First-principles data

YCuSn [P6$_3$mc] was studied in r²SCAN, where its resistivity at 300 K equals 25.1 μΩ cm.
BaPdSi [P2$_1$3] was studied in phonons alone in r2SCAN, at 300 K, where its mean free path of electrons at 300 K in r2SCAN equals 12.4 nm.
LaMgRh$_2$ [Fm$\bar{3}$m] was studied in r²SCAN, where its net magnetic moment equals 0.00 μB per atom.
Within r2SCAN+rVV10, MgCd$_4$Se$_5$ [I$\bar{4}$] is found to have a formation energy of -0.87 eV per atom.
BaPd [Cmcm] was studied in r²SCAN, where its net magnetic moment equals 0.00 μB per atom.
Within r2SCAN+rVV10 with independent particles and HSE06's gap, at long wavelengths, Ra$_3$Ga$_2$Se$_6$ [C2/c] is found to have a long-wave birefringence by independent particles of 0.079 and a long-wave refractive index by independent particles of 2.34.
Within a learned potential, which relaxed it where DFT didn't, HfTaAg$_6$ [P4/nmm] is found to have a volume, as a learned potential alone relaxes it of 17.57 Å³ per atom, a formation energy, as a learned potential alone relaxes it of 0.014 eV per atom and an energy above rivals, as a learned potential alone relaxes it of 42 meV per atom.
Within r²SCAN, Ca$_2$BN$_2$ [I4/mmm] is found to have a largest atomic moment of 0.08 μB, a magnetisation of 0.13 T, a size of the spin polarisation at Fermi level of 20 % and a lead of parallel spins over the best other order of 21.6 meV per magnetic atom.
KSi$_2$N$_3$ [Cmc2$_1$] was studied in r²SCAN, where its formation energy equals -1.11 eV per atom.
Within r2SCAN+rVV10 with independent particles and HSE06's gap, at 589 nm, double perovskite Cs2NaScCl6 [Fm-3m] is found to have a birefringence at 589 nm, if that lies below the direct gap of 0.000 and a refractive index at 589 nm, if that lies below the direct gap of 1.74.
Cr$_3$TiN$_4$ [Pm$\bar{3}$m] was studied in r²SCAN, where its net magnetic moment equals 0.34 μB per atom.
Within GGA-PBEsol, YZrNbN$_3$ [P3m1] is found to have a density of 7.29 g/cm³ and a states at Fermi level of 0.31 per eV per atom.